First-principles data

Nb4GaSiC2 [P-6m2] / DFT (r2SCAN) / plasma frequency 3.73 eV / rms Fermi velocity 4.89 ×10⁵ m/s / resistivity times mean free path 19.1 ×10⁻¹⁶ Ω m² / lowest plasma frequency 2.44 eV / highest plasma frequency 4.22 eV / resistivity times mean free path along best axis 15.1 ×10⁻¹⁶ Ω m²
tetragonal Yb2Pd2Cd [P4/mbm, tetragonal] / DFT (r2SCAN) / reflectance (450 nm) 50 % / reflectance (550 nm) 66 % / reflectance (633 nm) 62 % / reflectance (650 nm) 62 %
Ti3Cu2 [I4/mmm] / DFT (r2SCAN) / resistivity times mean free path along worst axis 17.0 ×10⁻¹⁶ Ω m²
monoclinic Mg2Ag3Au2 [C2/m, monoclinic] / DFT (r2SCAN) / field gradient Vzz (Mg) 0.44 ×10²¹ V/m² / field gradient's asymmetry (Mg) 0.55 / quadrupole coupling size (Mg) 2.11 MHz / highest NQR line (Mg) 0.602 MHz
rhombohedral CdSnSbAs [R3m, rhombohedral] / r2SCAN+rVV10 / interband ε2 (3 eV) 15 / interband ε2 (5 eV) 8.8
monoclinic Ba2Pt6SnP [C2/m, monoclinic] / DFT (r2SCAN) / elastic constant (C46) -12.0 GPa
FrPd2Sb [Pmmn] / r2SCAN+rVV10 / states at the Fermi level per eV per atom of its element (Pd 4d) 0.32 / states at the Fermi level per eV per atom of its element (Sb 5s) 0.037 / states at the Fermi level per eV per atom of its element (Sb 5p) 0.77
LiH2As3O9 [P21/c] / DFT (r2SCAN) / electron density of states mass 0.60 m_e / effective density of conduction states at 300 K 1.2e+19 per cm³ / distance to the next conduction band 1.09 eV / hole mass 15 m_e / hole density of states mass 11 m_e / effective density of valence states at 300 K 8.7e+20 per cm³
tetragonal SrCo2C2 [I4/mmm, tetragonal] / DFT (r2SCAN) / electrons per atom (filled shells, Co 3d) 7.7 / band centre from the Fermi level (filled shells, Co 3d) -2.84 eV / electrons per atom (filled shells, C 2p) 3.5 / band centre from the Fermi level (filled shells, C 2p) -4.51 eV
NiBi3 [P21/m] / r2SCAN+rVV10 / field gradient Vzz (Ni) 1.00 ×10²¹ V/m² / field gradient's asymmetry (Ni) 0.56 / quadrupole coupling size (Ni) 3.92 MHz / highest NQR line (Ni) 2.06 MHz
monoclinic SrCu2(SeO3)2Cl2 [P2_1, monoclinic] / DFT (r2SCAN) / energy above hull 0.0 meV/atom / cohesive energy 3.93 eV/atom / density 4.30 g/cm³
rhombohedral Ti3VSe6 [R-3, rhombohedral] / r2SCAN with spin–orbit coupling / orbital moments (spins along c, V) -0.022 μB / orbital moments (spins along a, V) -0.013 μB